DFT results

tetragonal Cd3SnSe4 [No. 121], [100] axis strained uniaxially by +1%
functional: HSE06 hybrid DFT
theoretical lowest direct bandgap: 2.146 eV
strain energy: 0.186 meV/atom
uniaxial tensile stress (negative in compression): 0.195 GPa

trigonal GeInSbSe [No. 156], cell parameters taken from GeGaSbSe
functional: r2SCAN+D3(BJ)
theoretical lowest direct bandgap: 0.630 eV